Computed values

According to r2SCAN+rVV10, YGa<sub>3</sub>Br<sub>6</sub> (P2<sub>1</sub>/c) has an Y 4d electron count per atom (filled states) of 1.7, a Ga 4s electron count per atom (filled states) of 1.9, a mean energy of the filled gallium 4s states measured from the valence band edge of -2.99 eV, a Ga 4p electron count per atom (filled states) of 0.9, a Br 4p electron count per atom (filled states) of 5.3 and a mean energy of the filled bromine 4p states measured from the valence band edge of -2.34 eV.
According to r2SCAN+rVV10, C2H2CdClN3 (C2/c) has a Cd 4d electron count per atom (filled states) of 10, a mean energy of the filled cadmium 4d states measured from the valence band edge of -6.46 eV, a C 2p electron count per atom (filled states) of 2.8, a mean energy of the filled carbon 2p states measured from the valence band edge of -4.36 eV, a N 2p electron count per atom (filled states) of 3.4 and a mean energy of the filled nitrogen 2p states measured from the valence band edge of -3.85 eV.
According to r2SCAN+rVV10, C<sub>4</sub>H<sub>6</sub>N<sub>8</sub>S<sub>2</sub> (P2<sub>1</sub>/c) has a S 3p electron count per atom (filled states) of 3.8 and a mean energy of the filled sulfur 3p states measured from the valence band edge of -2.94 eV.
At the DFT (r2SCAN) level, WNi<sub>4</sub>Ir (F-43m) shows a W 5d electron count per atom (filled states) of 5.0, a centroid of the occupied W 5d PDOS (E<sub>F</sub> = 0) of -3.46 eV, a Ni 3d electron count per atom (filled states) of 8.8, a centroid of the occupied Ni 3d PDOS (E<sub>F</sub> = 0) of -2.44 eV, an Ir 5d electron count per atom (filled states) of 8.0 and a centroid of the occupied Ir 5d PDOS (E<sub>F</sub> = 0) of -3.47 eV.
At the DFT (r2SCAN) level, Sr<sub>2</sub>Pd<sub>3</sub>Sb<sub>2</sub>As (Immm) shows an As 4s electron count per atom (filled states) of 1.7, a centroid of the occupied As 4s PDOS (E<sub>F</sub> = 0) of -11.15 eV, an As 4p electron count per atom (filled states) of 4.2 and a centroid of the occupied As 4p PDOS (E<sub>F</sub> = 0) of -2.95 eV.
At the DFT (r2SCAN) level, La<sub>2</sub>Mg<sub>3</sub>Sn<sub>4</sub> (Cmce) shows a La 5d electron count per atom (filled states) of 2.3, a centroid of the occupied La 5d PDOS (E<sub>F</sub> = 0) of -1.92 eV, a La 4f electron count per atom (filled states) of 0.2, a centroid of the occupied La 4f PDOS (E<sub>F</sub> = 0) of -1.09 eV, a Sn 5s electron count per atom (filled states) of 1.6 and a centroid of the occupied Sn 5s PDOS (E<sub>F</sub> = 0) of -7.15 eV.
According to DFT (r2SCAN), ScNiRhZn (F-43m) has a Zn 3d electron count per atom (filled states) of 10 and a centroid of the occupied Zn 3d PDOS (E<sub>F</sub> = 0) of -7.31 eV.
According to r2SCAN+rVV10, K2ScPaTe4 (P2/m) has a K 3p electron count per atom (filled states) of 6.0, a centroid of the occupied K 3p PDOS (E<sub>F</sub> = 0) of -15.32 eV, a Sc 3d electron count per atom (filled states) of 1.7, a centroid of the occupied Sc 3d PDOS (E<sub>F</sub> = 0) of -2.91 eV, a Pa 6d electron count per atom (filled states) of 2.6 and a Pa 5f electron count per atom (filled states) of 1.9.
According to r2SCAN+rVV10, AgI<sub>2</sub> (P-1) has an Ag 4d electron count per atom (filled states) of 9.9, a mean energy of the filled silver 4d states measured from the valence band edge of -3.16 eV, an I 5p electron count per atom (filled states) of 5.2 and a mean energy of the filled iodine 5p states measured from the valence band edge of -2.29 eV.
According to DFT (r2SCAN), Sc2ZrSnB (P4/mmm) has a Sn 5p electron count per atom (filled states) of 3.3, a centroid of the occupied Sn 5p PDOS (E<sub>F</sub> = 0) of -2.52 eV, a B 2p electron count per atom (filled states) of 2.7 and a centroid of the occupied B 2p PDOS (E<sub>F</sub> = 0) of -2.05 eV.
At the DFT (r2SCAN) level, Ca<sub>2</sub>Cu<sub>4</sub>SnSb<sub>3</sub> (P-4m2) shows a Cu 3d electron count per atom (filled states) of 9.8, a centroid of the occupied Cu 3d PDOS (E<sub>F</sub> = 0) of -3.25 eV, a Sn 5s electron count per atom (filled states) of 1.7, a centroid of the occupied Sn 5s PDOS (E<sub>F</sub> = 0) of -7.19 eV, a Sn 5p electron count per atom (filled states) of 3.1 and a centroid of the occupied Sn 5p PDOS (E<sub>F</sub> = 0) of -3.39 eV.
At the DFT (r2SCAN) level, TaNi<sub>6</sub>Ga (P-6m2) shows a Ga 4p electron count per atom (filled states) of 2.7 and a centroid of the occupied Ga 4p PDOS (E<sub>F</sub> = 0) of -4.34 eV.
According to DFT (r2SCAN), Li<sub>3</sub>Mg<sub>2</sub>IrO<sub>6</sub> (C2/m) has an Ir 5d electron count per atom (filled states) of 6.4, a mean energy of the filled iridium 5d states measured from the valence band edge of -4.54 eV, an O 2p electron count per atom (filled states) of 5.2 and a mean energy of the filled oxygen 2p states measured from the valence band edge of -3.59 eV.
At the DFT (r2SCAN) level, BiCmV<sub>2</sub>O<sub>8</sub> (I-4m2) shows a Bi 6s electron count per atom (filled states) of 1.8, a mean energy of the filled bismuth 6s states measured from the valence band edge of -7.90 eV, a Bi 6p electron count per atom (filled states) of 1.1, a mean energy of the filled bismuth 6p states measured from the valence band edge of -4.42 eV, a Cm 6d electron count per atom (filled states) of 1.1 and a centre of the filled Cm 6d band with respect to the valence band maximum of -3.25 eV.
According to DFT (r2SCAN), Rb<sub>4</sub>Au<sub>7</sub>Sn<sub>2</sub> (R-3m) has a Rb 4p electron count per atom (filled states) of 6.0, a centroid of the occupied Rb 4p PDOS (E<sub>F</sub> = 0) of -12.80 eV, an Au 5d electron count per atom (filled states) of 9.8, a centroid of the occupied Au 5d PDOS (E<sub>F</sub> = 0) of -4.46 eV, a Sn 5s electron count per atom (filled states) of 1.5 and a centroid of the occupied Sn 5s PDOS (E<sub>F</sub> = 0) of -7.85 eV.
At the DFT (r2SCAN) level, Cs<sub>3</sub>La(AsO<sub>4</sub>)<sub>2</sub> (P-3m1) shows an As 4s electron count per atom (filled states) of 0.5, a mean energy of the filled arsenic 4s states measured from the valence band edge of -7.56 eV, an As 4p electron count per atom (filled states) of 1.2, a mean energy of the filled arsenic 4p states measured from the valence band edge of -3.90 eV, an O 2p electron count per atom (filled states) of 5.0 and a mean energy of the filled oxygen 2p states measured from the valence band edge of -1.64 eV.
At the DFT (r2SCAN) level, Hf<sub>3</sub>Zr<sub>3</sub>AlSb<sub>2</sub> (P-62m) shows a Hf 5d electron count per atom (filled states) of 3.1, a centroid of the occupied Hf 5d PDOS (E<sub>F</sub> = 0) of -1.70 eV, a Zr 4d electron count per atom (filled states) of 3.1, a centroid of the occupied Zr 4d PDOS (E<sub>F</sub> = 0) of -1.66 eV, an Al 3p electron count per atom (filled states) of 2.4 and a centroid of the occupied Al 3p PDOS (E<sub>F</sub> = 0) of -2.22 eV.
At the r2SCAN+rVV10 level, K2PaPuSe4 (P2/m) shows a Pu 5f electron count per atom (filled states) of 5.5, a centroid of the occupied Pu 5f PDOS (E<sub>F</sub> = 0) of -0.91 eV, a Se 4p electron count per atom (filled states) of 4.7 and a centroid of the occupied Se 4p PDOS (E<sub>F</sub> = 0) of -3.67 eV.
At the DFT (r2SCAN) level, La<sub>2</sub>Pd<sub>4</sub>CuSb<sub>3</sub> (P-4m2) shows a Cu 3d electron count per atom (filled states) of 9.8, a centroid of the occupied Cu 3d PDOS (E<sub>F</sub> = 0) of -2.40 eV, a Sb 5s electron count per atom (filled states) of 1.5, a centroid of the occupied Sb 5s PDOS (E<sub>F</sub> = 0) of -10.10 eV, a Sb 5p electron count per atom (filled states) of 3.5 and a centroid of the occupied Sb 5p PDOS (E<sub>F</sub> = 0) of -3.45 eV.
According to DFT (r2SCAN), YMgZnAl (F-43m) has an Y 4d electron count per atom (filled states) of 2.8, a centroid of the occupied Y 4d PDOS (E<sub>F</sub> = 0) of -2.52 eV, a Zn 3d electron count per atom (filled states) of 10, a centroid of the occupied Zn 3d PDOS (E<sub>F</sub> = 0) of -7.78 eV, an Al 3p electron count per atom (filled states) of 2.9 and a centroid of the occupied Al 3p PDOS (E<sub>F</sub> = 0) of -2.58 eV.
According to DFT (r2SCAN), Sc<sub>4</sub>BBr<sub>5</sub> (C2/m) has a Sc 3d electron count per atom (filled states) of 1.7, a centroid of the occupied Sc 3d PDOS (E<sub>F</sub> = 0) of -2.60 eV, a B 2p electron count per atom (filled states) of 2.9, a centroid of the occupied B 2p PDOS (E<sub>F</sub> = 0) of -1.81 eV, a Br 4p electron count per atom (filled states) of 5.4 and a centroid of the occupied Br 4p PDOS (E<sub>F</sub> = 0) of -5.42 eV.
According to DFT (r2SCAN), Ba<sub>8</sub>Bi<sub>10</sub>O<sub>27</sub> (R-3) has an O 2p electron count per atom (filled states) of 5.1 and a centroid of the occupied O 2p PDOS (E<sub>F</sub> = 0) of -3.28 eV.
According to r2SCAN+U, Mn<sub>3</sub>Cr<sub>4</sub>CmO<sub>12</sub> (Im-3) has a Cm 5f electron count per atom (filled states) of 7.1, a centre of the filled Cm 5f band with respect to the valence band maximum of -1.76 eV, an O 2p electron count per atom (filled states) of 5.0 and a mean energy of the filled oxygen 2p states measured from the valence band edge of -3.94 eV.
According to DFT (r2SCAN), La<sub>2</sub>AlSi<sub>2</sub> (P4/mbm) has a Si 3p electron count per atom (filled states) of 2.8 and a centroid of the occupied Si 3p PDOS (E<sub>F</sub> = 0) of -2.72 eV.